Simulation summary

compound	space group	method	computed band gap [eV]
Mo2SSe3	P-3m1	r²SCAN+rVV10	0.00